Mn₄FePtNi₄ [P4mm] was studied in DFT-PBEsol, where its bulk elastic modulus equals 173 GPa. La₂Li₃AlGe₄ [P4̄m2] was studied in PET-OMat-S (machine-learned potential), where its E_form equals -0.63 eV/atom.